According to r2SCAN ΔSCF on r2SCAN+rVV10 geometries, an F atom (in F5W; bonded to W) of the adsorbed product of the step WF6 → WF5* + F* on bare Mo(110) (coverage 0.89 per nm²) (remark: its lab check passed, but had no case like this; the product may have lower forms; a charge-transfer final state, so the main line may lie higher) has a core-level F 1s binding energy (from the Fermi level, calibrated to one measured line) of 683.13 eV.

At the HSE06 ΔSCF on r2SCAN+rVV10 geometries level, a surface F atom (bonded to Hf; 0.5 Å below the adsorbate-free surface's top heavy atom) beside intact adsorbed hexafluoroacetylacetone (enol) on fluorinated m-HfO2(-111) slab with 18.3 F atoms per nm² of surface (at a coverage of 0.76/nm²) (remark: its lab check passed, but had no case like this; the surface is metastable, as it has a lower form; a bond of the surface opens) shows a core-level F 1s binding energy (from the vacuum level of the adsorbate-free surface, calibrated to one measured line) of 691.20 eV.